DFT results

bare W(110) surface, reaction Mo(NMe2)4 → Mo(NMe2)3* + NMe2* (Mo(NMe2)4 = tetrakis(dimethylamido)molybdenum) at a full inhibitor layer of butanethiol (bound by BuSH → C4H9S* + ½ H2; 6.1 per nm²), lateral cell area 1.48 nm², under 10 Pa of gas / transition-state theory on optB88-vdW//r2SCAN+rVV10 (remark: not checked against measurements; a surface atom is drawn up, over an unknown barrier; from a constrained structure, not a true saddle; with estimated vibrations) / log10[k(250 °C)/s⁻¹] for the adsorbed precursor state reacting: -76.6
a-HfO2 with a surface OH coverage of 6.7 per nm², reaction Hf(NEtMe)4 → HfC12H32N4(H)* (in which the surface's O-H bond parts, with what it took from the surface in brackets; Hf(NEtMe)4 = tetrakis(ethylmethylamido)hafnium), lateral cell area 1.19 nm², under 10 Pa of gas / transition-state theory on HSE06-D3(BJ)//r2SCAN+rVV10 (remark: r2SCAN+rVV10 missed its lab check on sticking probabilities; crowded by its periodic images; includes a rearrangement of the surface; one patch of a glass that a learned potential made; with estimated vibrations) / log10[k(250 °C)/s⁻¹] for the adsorbed precursor state reacting: 8.1
wurtzite CoO(0001) with 5.7 bridging OH per nm² (a model of native cobalt oxide), reaction O-[C3H9Si]* + Ru(EtCp)2 → O-Ru(EtCp)* + [C3H9Si]EtCp (Ru(EtCp)2 = bis(ethylcyclopentadienyl)ruthenium) at a full inhibitor layer of (dimethylamino)trimethylsilane (bound by SiMe3(NMe2) + H* → SiC3H9* + C2H7N; 2.8 per nm²), lateral cell area 1.40 nm², under 10 Pa of gas / transition-state theory on HSE06-D3(BJ)//r2SCAN+rVV10 (remark: not checked against measurements; from a constrained structure, not a true saddle; with estimated vibrations) / log10[k(250 °C)/s⁻¹] for the adsorbed precursor state reacting: -50.2
bare Cu(111) surface, reaction SiH2(NEt2)2 → SiH(NEt2)2* + H* (SiH2(NEt2)2 = bis(diethylamino)silane) at a full inhibitor layer of butanethiol (bound by BuSH → C4H9S* + ½ H2; 6.1 per nm²), lateral cell area 1.48 nm², under 10 Pa of gas / transition-state theory on optB88-vdW//r2SCAN+rVV10 (remark: not checked against measurements; a surface atom is drawn up, over an unknown barrier; from a constrained structure, not a true saddle; its electronic state is in doubt; with estimated vibrations) / log10[k(250 °C)/s⁻¹] for the adsorbed precursor state reacting: -20.2
bare c-TaN(100) (distorted), reaction Ru(EtCp)2 → C14H17Ru* + H* (by C-H scission, with the H going to the surface's N; Ru(EtCp)2 = bis(ethylcyclopentadienyl)ruthenium), lateral cell area 1.54 nm², under 10 Pa of gas / transition-state theory on rev-vdW-DF2//r2SCAN+rVV10 (remark: this method missed its lab check on sticking probabilities; a structure isn't fully relaxed; its electronic state is in doubt; the ideal slab's distortion is peculiar to this cell; with estimated vibrations) / log10[k(250 °C)/s⁻¹] for the adsorbed precursor state reacting: 0.1
amorphous TiO2 with 4.1 OH per nm², reaction O-H* + Mo(C6H6)2 → O-Mo(C6H6)(C6H6·H)*, 1.46 nm² cell, gas at 10 Pa / transition-state theory on optB88-vdW//r2SCAN+rVV10 (remark: r2SCAN+rVV10 missed its lab check on sticking probabilities; a lower path may exist; an electron probably moves on adsorption; one patch of a glass that a learned potential made; the adsorbed molecule is an ion; the path was followed in a higher electronic state; with estimated vibrations) / log10[k(250 °C)/s⁻¹] for the adsorbed precursor state reacting: -1.9
bare Ru(0001) surface, reaction [C6H12BO2]* + Ru(tmm)(CO)3 → [C6H12BO2]Ru(tmm)(CO)2* + CO (Ru(tmm)(CO)3 = tricarbonyl(trimethylenemethane)ruthenium) at a full inhibitor layer of pinacolborane (bound by HBpin → BC6H12O2* + ½ H2; 2.5 per nm²), lateral cell area 1.57 nm², under 10 Pa of gas / transition-state theory on rev-vdW-DF2//r2SCAN+rVV10 (remark: not checked against measurements; a structure isn't fully relaxed; from a constrained structure, not a true saddle; with estimated vibrations) / log10[k(250 °C)/s⁻¹] for the adsorbed precursor state reacting: -19.6
NH2- and H-passivated Si(100)-(2×1) with one of each on every dimer and the NH2 groups lined up on a single side of the row, reaction Si-H* + MoCl5 → Si-Cl* + MoHCl4 at a full inhibitor layer of butanethiol (bound by BuSH + NH2* → C4H9S* + NH3; 3.4 per nm²), lateral cell area 1.18 nm², under 10 Pa of gas / transition-state theory on rev-vdW-DF2//r2SCAN+rVV10 (remark: not checked against measurements; from a constrained structure, not a true saddle; the true top may be higher; with estimated vibrations) / log10[k(400 °C)/s⁻¹] for the adsorbed precursor state reacting: 6.7 / base-10 logarithm of the reverse rate coefficient in s⁻¹ at 400 °C: 9.3 / log10 of the reactive sticking probability at 400 °C: -6.3
bare Mo(110), reaction HfCp2Me2 → Hf(C5H5)2Me* + Me* (HfCp2Me2 = bis(cyclopentadienyl)dimethylhafnium), 1.12 nm² cell, gas at 10 Pa / transition-state theory on rev-vdW-DF2//r2SCAN+rVV10 (remark: this method missed its lab check on sticking probabilities; a higher saddle may lie on the way; a lower path may exist; other bonds change too; the adsorbed molecule has a nearly broken bond) / log10[k(250 °C)/s⁻¹] for the adsorbed precursor state reacting: 12.2
amorphous WO3 with 4.1 OH per nm² (a model of tungsten's native oxide), reaction [C4H9O3P]H* + MoO2Cl2 → [C4H9O3P]MoO2Cl* + HCl at a full inhibitor layer of butylphosphonic acid (bound by BuPO3H2 + OH* → PC4H10O3* + H2O; 1.4 per nm²), 1.46 nm² cell, gas at 10 Pa / transition-state theory on rev-vdW-DF2//r2SCAN+rVV10 (remark: not checked against measurements; one patch of a glass that a learned potential made; with estimated vibrations) / log10[k(400 °C)/s⁻¹] for the adsorbed precursor state reacting: 9.8
clean TiN(100), reaction [C2HN3]H* + RuO4 → [C2HN3]ORuO2(OH)* at a full inhibitor layer of 1,2,4-triazole (bound by triazole → C2H2N3* + ½ H2; 5.6 per nm²), lateral cell area 1.78 nm², under 10 Pa of gas / transition-state theory on rev-vdW-DF2//r2SCAN+rVV10 (remark: not checked against measurements; with estimated vibrations) / log10[k(250 °C)/s⁻¹] for the adsorbed precursor state reacting: -3.6
Cu2O(100) with 5.6 bridging OH per nm² (a model of copper's native oxide), carrying the product of Ru(cymene)(chd) → C16H21Ru* + H* (by C-H scission, and then H2O leaves to the gas, taking the surface's OH with it), reaction Ru(cymene)(C6H7)* + H2 → RuH(C6H7)(cymene·H)*, 1.43 nm² cell, gas at 10 Pa / transition-state theory on optB88-vdW//r2SCAN+rVV10 (remark: not checked against measurements; a lower path may exist; the precursor's own reaction is doubtful; with estimated vibrations) / log10[k(250 °C)/s⁻¹] for the adsorbed precursor state reacting: -2.3
amorphous Al2O3 with 7.2 × 10¹⁴ F atoms/cm², reaction F* + HfCl4 → Cl* + HfFCl3, lateral cell area 1.11 nm², under 10 Pa of gas / transition-state theory on optB88-vdW//r2SCAN+rVV10 (remark: r2SCAN+rVV10 missed its lab check on sticking probabilities; a higher saddle may lie on the way; a lower path may exist; includes a rearrangement of the surface; one patch of a glass that a learned potential made; other bonds change too; the saddle may be that of another motion; the slab has a lower form) / log10[k(250 °C)/s⁻¹] for the adsorbed precursor state reacting: 6.7 / log10 of the site-normalised forward rate (s⁻¹) at 250 °C, reverse step neglected: 4.1
a-SiO2 with a surface OH coverage of 4.1 per nm², reaction O-H* + HfCl4 → O-HfCl3* + HCl at a full inhibitor layer of benzoic acid (bound by PhCOOH + OH* → C7H5O2* + H2O; 3.4 per nm²), lateral cell area 1.45 nm², under 10 Pa of gas / transition-state theory on ωB97M-V//r2SCAN+rVV10 (remark: not checked against measurements; one patch of a glass that a learned potential made; the slab has a lower form; with estimated vibrations) / log10[k(250 °C)/s⁻¹] for the adsorbed precursor state reacting: -4.9
amorphous Si3N4, surface groups: 4.3 NH2/nm² + 4.3 NH/nm², reaction [C6H12BO2]* + Ru(tmm)(CO)3 → [C6H12BO2]Ru(tmm)(CO)2* + CO (Ru(tmm)(CO)3 = tricarbonyl(trimethylenemethane)ruthenium) at a full inhibitor layer of pinacolborane (bound by HBpin + H* → BC6H12O2* + H2; 1.7 per nm²), less one molecule per cell,, lateral cell area 1.16 nm², under 10 Pa of gas / transition-state theory on optB88-vdW//r2SCAN+rVV10 (remark: not checked against measurements; its edge-sharing tetrahedra may be unusually reactive; one patch of a glass that a learned potential made; the slab has a lower form; with estimated vibrations) / log10[k(250 °C)/s⁻¹] for the adsorbed precursor state reacting: -5.4
2×1 reconstruction of the Si0.5Ge0.5 (100) surface terminated with one hydrogen per dimerized atom, reaction Si-H* + MoCl5 → Si-MoCl4* + HCl, lateral cell area 1.22 nm², under 10 Pa of gas / transition-state theory on HSE06-D3(BJ)//r2SCAN+rVV10 (remark: r2SCAN+rVV10 missed its lab check on sticking probabilities; one random arrangement of the alloy; with estimated vibrations) / log10[k(250 °C)/s⁻¹] for the adsorbed precursor state reacting: 6.9
bare NiSi(010), in the setting Pnma, whose b is the shortest axis, reaction Ru(EtCp)2 → C14H17Ru* + H* (by C-H scission; Ru(EtCp)2 = bis(ethylcyclopentadienyl)ruthenium), 1.13 nm² cell, gas at 10 Pa / transition-state theory on rev-vdW-DF2//r2SCAN+rVV10 (remark: this method missed its lab check on sticking probabilities; a higher saddle may lie on the way; crowded by its periodic images; the adsorbed molecule has a nearly broken bond; the slab has a lower form; with estimated vibrations) / log10[k(250 °C)/s⁻¹] for the adsorbed precursor state reacting: 4.9
amorphous MoO3 with 4.1 OH/nm² (model of the native oxide on Mo), reaction Mo(MeCp)(CO)2(NO) → Mo(CO)2(NO)* + MeCp* (Mo(MeCp)(CO)2(NO) = dicarbonyl(methylcyclopentadienyl)(nitrosyl)molybdenum), lateral cell area 1.46 nm², under 10 Pa of gas / transition-state theory on optB88-vdW//r2SCAN+rVV10 (remark: r2SCAN+rVV10 missed its lab check on sticking probabilities; a lower path may exist; a structure isn't fully relaxed; one patch of a glass that a learned potential made; the saddle may be that of another motion; with estimated vibrations) / log10[k(250 °C)/s⁻¹] for the adsorbed precursor state reacting: -9.8
dimerized Ge(100)-(2×1) surface saturated with one H atom per dimer atom, reaction Ru(EtCp)2 → Ru(EtCp)* + EtCp* (with further changes of bonds; Ru(EtCp)2 = bis(ethylcyclopentadienyl)ruthenium), lateral cell area 1.28 nm², under 10 Pa of gas / transition-state theory on HSE06-D3(BJ)//r2SCAN+rVV10 (remark: r2SCAN+rVV10 missed its lab check on sticking probabilities; a lower path may exist; other bonds change too; with estimated vibrations) / log10[k(250 °C)/s⁻¹] for the adsorbed precursor state reacting: -18.9